Computed values

* tetragonal Sc$_5$GaN$_6$ (P4/mmm): MACE-MPA-0+D3(BJ) (machine-learned potential) average volume per atom 11.0 Å3/atom
* hexagonal ordered Ge$_{1.5}$Si$_{1.5}$N$_4$ (P$\bar{6}$), +1.5% biaxial strain in the (0001) plane: PBE average volume per atom 11.9 Å3/atom
* monoclinic ordered Mg$_{0.5}$Zn$_{0.5}$O (Cm), +1% uniaxial strain along [100]: PBE average volume per atom 12.3 Å3/atom
* monoclinic FeSbTe$_4$ (P2/m): rev-vdW-DF2 average volume per atom 26.7 Å3/atom